Computed values

Q: What does HSE03 give for a sheet of Hf2ZrSnS8 (space group Pm) (2 layers)?
A: The electron affinity is 5.57 eV.

Task: estimate the EV93 result for the (101) surface of BaZnSe2 (space group P42/m) (4.3 Å film).
Answer: electron affinity 2.69 eV